Calculated properties

formula; space group; case; theory; reduction in kink energy due to relaxation [meV]; number of extra broken bonds per kink relative to the straight step (3.28 Å cutoff)
W; No. 229; kink in a step parallel to the [1-11] direction on the (110) facet, from the unreconstructed (15 10 -3) vicinal surface, kink spacing 10.0 Å, terrace width 8.8 Å; PBEsol; 46; 0.67